[GGA-PBE] MoFe [Cmme]: net spin moment = 1.0 μB/atom
[LDA] Ta4N5 [I4/m] (remark: doubtful: it includes the strain energy of another functional's geometry): heat of formation = -1.7 eV per atom
[rev-vdW-DF2] WMo₃S₃Te₅ [Pm], biaxial ε∥ = +1.6%, (001) plane: calculated lowest direct bandgap = 0.810 eV
[PBE+D3(BJ)] In₃PSb₂ [I4̄m2], biaxial ε∥ = +1.5%, (001) plane (remark: without LO-TO splitting): ω_max(Γ) = 265 1/cm
[GGA-PBE] ZrNbMn [Imma], -1.6% strain applied along the [001] axis: mean atomic volume = 17 Å³ per atom
[GGA-PBEsol] NaCoF3 [Cmcm] (remark: doubtful): N(E) within ~0.2 eV of EF = 0.963 states/eV per atom
[SevenNet-l3i5+D3(BJ) (machine-learned potential)] MgZnO2 [P-4m2], -2% biaxial strain in the (001) plane: elastic strain energy = 2.905 meV per atom, direction-averaged in-plane stress σip (positive for tension) = -1.997 GPa
[MACE-MPA-0 (machine-learned potential)] CdZn4O5 [Cm], +0.8% biaxial strain in the (001) plane: mean atomic volume = 13 Å³ per atom
[SevenNet-l3i5 (machine-learned potential)] Ba₂SrTi₃O₉ [Cmmm] (remark: without LO-TO splitting): ω_max(Γ) = 704 1/cm
[SevenNet-l3i5+D3(BJ) (machine-learned potential)] Al2PSb [R3m] (remark: without LO-TO splitting): ω_max(Γ) = 395 1/cm
[GFN1-xTB (tight binding)] SnGe₉ [Imm2], +1.6% strain applied along the [001] axis: N(E) within ~0.2 eV of EF = 0.030 states/eV per atom, elastic strain energy = 1.279 meV per atom, uniaxial tensile stress (negative in compression) = 1.040 GPa
[GGA-PBEsol] Ta₂Mo₄Co₇ [R3m]: mean atomic volume = 13 Å³ per atom
[r²SCAN] Hf₃TiN₄ [Pm3̄m]: a-axis lattice constant = 4.460 Å, density ρ = 11.97 g/cm^3, nearest-neighbor distance averaged over all atoms = 2.230 Å, smallest first-neighbour distance of titanium = 2.230 Å, longest Ti bond length in the first coordination shell = 2.230 Å
[PBE+D3(BJ)] Ca₂AgSn [Amm2] (remark: doubtful: it includes the strain energy of another functional's geometry): heat of formation = -0.5 eV per atom
[GGA-PBE] Sc₃AlGaN₅ [Imm2], biaxial ε∥ = +1.5%, (010) plane (remark: doubtful): ε(0) = 79
[vdW-DF2] Hf₂NSe [Pmm2]: heat of formation = -1.1 eV per atom